First-principles data

With HSE06, we obtain for Cu$_2$Ag$_2$EuSrGe$_4$ in C222, #21 a theoretical band gap of 0.00 eV. With HSE06+D3, we obtain for SnZrTe$_4$ in Cmc2$_1$, #36 (+2.25% uniaxial deformation along [010], cell otherwise fixed) a theoretical band gap of 0.72 eV. With r2SCAN, we obtain for CoLa$_2$Ba in R$\bar{3}$m, #166 a theoretical band gap of 0.00 eV. With HSE06+D3(BJ), we obtain for Ti$_2$HfSe$_6$ in P$\bar{3}$1m, #162 (67% unlike-species pairs, P$\bar{3}$1m ordering) (remark: doubtful) a theoretical band gap of 0.36 eV. Calculations on In4AlP2Sb3 in C2 (+3.6% shear strain between [001] and [010]) with PBEsol yield a theoretical band gap of 0.28 eV. Calculations on Zn$_2$Mg$_2$BeSeTe$_4$ in Cm, #8 with r2SCAN yield a theoretical band gap of 1.87 eV. Calculations on BiInAs₂ in R3m with HSE06 yield a theoretical band gap of 0.00 eV. Calculations on C$_4$H$_7$I$_2$NS$_2$ in Cc, #9 with HSE06 yield a theoretical band gap of 3.18 eV.